First-principles data

Task: estimate the HSE06 hybrid DFT result for tetragonal Nb-Pd-Sn compound NbPd12Sn3 (space group P4/mmm, tetragonal).
Answer: electronic density of states near the Fermi level (within about 0.4 eV) 0.264 states/eV per atom

Q: What does r2SCAN meta-GGA give for a neutral As interstitial in Ga2PAs (space group P1) (32-atom cell, from the pure elements)?
A: The E_f is 4.08 eV.

Q: What does PBE0-1/3 give for monoclinic ordered PbS0.4Te0.6 (space group C2/m, monoclinic)?
A: The computed maximum bandgap in the neighbourhood of the Fermi energy is 1.906 eV and the computed electronic gap between occupied and empty levels is 1.906 eV.

Task: estimate the SCAN+rVV10 result for triclinic Fe9O10 (iron oxide) (space group P-1, triclinic) (remark: not the ground state).
Answer: electronic density of states near the Fermi level (within about 0.4 eV) 0.321 states/eV per atom, degree of spin polarisation around E_F -99.93 % and highest spin moment of any atom 3.850 μB